* VNbTa₂O₁₀ (Pm): AM05 (remark: doubtful: it includes the strain energy of another functional's geometry) enthalpy of mixing ΔH_mix from the Pm end members Ta₃NbO₁₀ and NbV₃O₁₀ 10.80 meV per atom